inverse spinel Al2NiO4 (Imma, orthorhombic) by HSE06 => calculated minimum direct energy gap 5.06 eV
CoCa2O4 (Pnma, orthorhombic) by r²SCAN+U => calculated minimum direct energy gap 2.03 eV
YTlS2 (R-3m, rhombohedral) by r²SCANh => calculated minimum direct energy gap 3.49 eV, calculated fundamental gap including spin–orbit effects 2.08 eV, ρ 5.66 g cm⁻³, E_compound − E_competing phases -33 meV per atom
Al2GeO5 (C2/c, monoclinic) by HSE06 => calculated minimum direct energy gap 6.20 eV